crystal & system & theory & remark & Fermi level above the amorphous InGaZnO4 VBM at which charge states +1 and 0 have equal formation energy [eV] \\
\hline
V_O near the a-SiO2/a-InGaZnO4 interface, model 2 & 4.4 Å into the amorphous InGaZnO4 from interface 2, at a site bonded to 1 Ga + 1 In + 1 Zn & TASK & one site in one model; a metastable level in HSE06; a nearby site is lower; a lower state of another sort isn't counted; the same calculation in HSE06 missed its lab check & 1.43 \\